{"formula": "bare copper(111)", "case": "(cyclopentadienyl)tris(dimethylamido)hafnium adsorbed on a full inhibitor layer of 1,2,4-triazole (bound by triazole → C2H2N3* + ½ H2; 5.4 per nm²), 1.48 nm² cell", "xc": "r2SCAN+rVV10", "nearest-neighbour distance from the molecule's Hf to inhibitor N [Å]": 2.40, "height of the precursor Hf atom above the topmost heavy atom of the undisturbed layer [Å]": 2.4, "Bader charge of the adsorbate [e]": 0.59}